First-principles data

With BLYP, we obtain for a (110) film of PdSn4 (about 8 Å thick) a work function of 3.90 eV. With DFT-r2SCAN, we obtain for the (100) surface of Pt5PdSi3 in C2 (12.3 Å film) a work function of 5.23 eV.